Calculated properties

- OH-terminated α-cristobalite SiO<sub>2</sub>(101) with 4.9 OH nm⁻² as single silanols, reaction O-SiH3* + MeOH → O-SiH2(OMe)* + H2 (co-reactant's ligand exchange; following O-H* + SiH3(NiPr2) → O-SiH3* + HNiPr2; the grafted Si is bonded to one O of the surface), 1.63 nm² cell: HSE06-D3(BJ)//r2SCAN+rVV10 (remark: r2SCAN+rVV10 missed its lab check on barriers; a higher saddle may lie on the way) forward barrier from the adsorbed state 1.45 eV, E<sub>TS</sub> relative to the separated reactants 0.70 eV, transition-state energy relative to the adsorbed products 1.95 eV
- otherwise H-covered Ge(001)-2×1, reaction Sb(CH3)3(g) → Sb(CH3)2* + CH3* (dissociative adsorption) at the two atoms of one dimer (bare Ge and bare Ge), 2.56 nm² cell: HSE06-D3(BJ)//r2SCAN+rVV10 with a ωB97M-V cluster correction (remark: r2SCAN+rVV10 missed its lab check on barriers; one fragment hasn't reached its own site) E<sub>a</sub> (relative to the adsorbed state) 1.74 eV, transition state energy with respect to the isolated reactants 0.16 eV
- Si(110):H (1 H per top Si), etch step (*Si)(*SiH)SiF2 + HF(g) + HF(g) → (*Si)SiF3 + *SiH2 + HF(g) (HF breaking the Si-Si chain bond, with a second HF as the proton's relay; once the site has reacted with 1 HF), 1.25 nm² cell: RPBE//r2SCAN+rVV10 (remark: r2SCAN+rVV10 missed its lab check on barriers; a lower path may exist; other bonds change too) forward barrier from the adsorbed state 1.83 eV, barrier height relative to the separated reactants 1.56 eV, transition-state energy relative to the adsorbed products 1.80 eV
- β-phase Si<sub>3</sub>N<sub>4</sub> (10-10) surface functionalized with NH<sub>2</sub> at 4.5 groups/nm² and NH at 4.5 groups/nm², etch step (*N)2Si(OH)2 + H2O(g) → (*N)Si(OH)3 + *NH (H2O breaking the Si-N back bond, with a neighbouring group of the surface as the proton's relay; once the site has reacted with 1 H2O), 1.32 nm² cell: RPBE//r2SCAN+rVV10 (remark: r2SCAN+rVV10 missed its lab check on barriers) forward barrier from the adsorbed state 1.93 eV, barrier height relative to the separated reactants 1.67 eV, E<sub>a</sub>,rev 1.49 eV